DFT results

1. α-cristobalite SiO2(101) with 2.4 OSiMe3 and 2.4 OH per nm², etch step (*O)Si(CH3)3 + HF(g) + H2O(g) → (*O)SiF(CH3)2 + CH4(g) + H2O(g) (HF replacing CH3, with H2O as the proton's relay), 1.63 nm² cell: RPBE//r2SCAN+rVV10 (remark: not checked against measurements) total adsorption energy of both molecules before reaction, negative if bound -0.50 eV, reaction energy at infinite separation of both reactants and products -2.16 eV, reaction energy before product desorption, relative to the separated reactants -1.75 eV, desorption energy of the two gaseous products together -0.41 eV